GGA-PBEsol gives the (101) surface plane of ordered Hf0.8Zr0.2Fe [P4/mmm] (9.1 Å film) an average nearest-neighbor distance of 2.527 Å, a distance between the top and bottom atomic planes of the slab of 8.200 Å and a min. internuclear distance of 2.400 Å.
HSE06 hybrid DFT predicts that Ge substituting for Al in purple plague (AuAl2) [Fm-3m] (1 in 16) has a density of states within about 0.4 eV of the Fermi energy of 0.236 states/eV per atom.
HSE06 hybrid DFT predicts that ScPt3Al2 [P63/mmc] has a calculated band gap of 0.00 eV.
N12 gives Cu substituting for Ir in IrO2 [P42/mnm] (1 in 16) a density of states within about 0.4 eV of the Fermi energy of 0.574 states/eV per atom, a cell spin magnetic moment of 0.025 μ_B and a largest on-site spin moment of 0.009 μ_B.
r2SCAN meta-GGA predicts that Zn substituting for Al (site 1 of 5) in Al5PSb4 [R3m] (1 in 20) has a lattice parameter along the a axis of 4.254 Å, a length of lattice vector c of 52.66 Å, a mean dopant–neighbour distance over the 4 closest atoms of 2.579 Å and a ΔV/V (per-atom volumes) of -0.243 %.
HISS gives SrPb2O2Cl2 [C2/m] (remark: doubtful) a hole effective mass mh* harmonically averaged over directions of 2.440 m_e.
PET-OMat-S (machine-learned potential) predicts that the (110) surface plane of C49 titanium disilicide [Cmcm] (13.6 Å film) has a surface energy per unit area of 1.81 J/m².
GGA-PBEsol gives YLu3W4N12 [C2] a formation energy referenced to the C2/c phases of YWN3 and LuWN3 of 6.269 meV per atom.
BEEF-vdW gives the (010) surface plane of HfCo6Zn5 [Cmmm] (6.1 Å film) a density of states within about 0.2 eV of the Fermi energy of 1.142 states/eV per atom, an electron spin polarization in an energy window around EF of -61.47 % and a largest on-site spin moment of 0.775 μ_B.
r2SCAN meta-GGA gives InGa5N6 [C2] a volume of 12.1 Å3/atom.
r2SCAN meta-GGA gives the neutral Sc vacancy (V_{Sc}) in Sc2IrCu [P4/mmm] (32-atom cell, from the pure elements) a defect formation enthalpy ΔHf of 3.27 eV.
r2SCAN+D3(BJ) predicts that the (11-20) surface plane of rubidium hydrogen sulfide [R3m] (15.5 Å film) has a VBM depth below vacuum of 4.85 eV.
r2SCAN+SOC gives Ta6SbAs8P3 [P1] (close pair) a density of states within about 0.4 eV of the Fermi energy of 0.132 states/eV per atom.
r2SCAN meta-GGA gives a neutral Au vacancy (11-fold site) in MgAu5Al [P4/mmm] (28-atom cell) an average outward movement of the atoms coordinating the defect site of -0.056 Å and a largest atomic shift in the host crystal of 0.118 Å.
r2SCAN meta-GGA gives Nb2Ni7 [C2/m] a lattice parameter along the a axis of 4.538 Å, a b lattice parameter of 7.999 Å, a length of lattice vector c of 6.170 Å and a lattice angle β of the conventional cell of 107.2 °.
r2SCAN+D3(BJ) gives a sheet of In2S3 [Cm] (2 layers) a cleavage energy of 0.30 J/m².